reaction Ru(hfac)2(CO)2* → Ru(CF3C(O)CC(CF3)O)(hfac)(CO)2* + H* on Ru(0001) precovered with 12.6 Si per nm², 1.59 nm² cell, hfac: hexafluoroacetylacetonate | r2SCAN+rVV10//rev-vdW-DF2 (remark: the same calculation in rev-vdW-DF2 missed its lab check on clean surfaces' barriers; the layer has a lower arrangement that the search missed; the layer rearranges into a lower form than its reference; the search may have missed a lower arrangement of the layer; the clean surface was searched harder than the layer) | difference in gas-referenced transition-state energy between the covered and clean surfaces (covered − clean) 1.94 eV
decomposition of surface-bound Ir(CH2CHCH2)3 to surface-bound Ir(CH2CHCH2)2(CH2CCH2) and H on Ir(111) with 1.9 coadsorbed CH2CHCH2 per nm², A = 1.61 nm² | RPBE//rev-vdW-DF2 (remark: it binds differently on the clean surface) | difference in gas-referenced transition-state energy between the covered and clean surfaces (covered − clean) 1.23 eV
Mo(PF3)6(a) → Mo(PF3)5(a) + PF3(a) on hydrogen-precovered molybdenum (110) at 4.6 H nm⁻², A = 1.75 nm² | optB88-vdW//rev-vdW-DF2 (remark: the same calculation in rev-vdW-DF2 missed its lab check on clean surfaces' barriers; only an estimate, as no saddle converged; it binds differently on the clean surface; the clean surface's value is doubtful) | difference in gas-referenced transition-state energy between the covered and clean surfaces (covered − clean) -0.98 eV
step CH3OH* → CH2OH* + H* on hfac-precovered Rh(111) (1.3 hfac/nm²), 1.57 nm² cell, hfac: hexafluoroacetylacetonate | optB88-vdW//rev-vdW-DF2 (remark: the same calculation in rev-vdW-DF2 missed its lab check on clean surfaces' barriers; the clean surface's cell may differ in width) | difference in gas-referenced transition-state energy between the covered and clean surfaces (covered − clean) -0.44 eV